First-principles data

According to r²SCAN, an O atom (bonded to 1 In and 2 Ga; 1.84 Å from the defect) at interstitial H (charge +1; as a hydroxyl; nearest metals Ga at 2.3 Å, Ga at 2.4 Å, In at 2.6 Å, Ga at 3.0 Å and Ga at 3.0 Å) in amorphous InGaZnO4 cooled from the melt at 3 K/ps (remark: such values missed their lab check; a learned potential made the glass) has a C_Q (e²qQ/h) of ¹⁷O of 5.04 MHz and a quadrupole asymmetry parameter η of 0.04.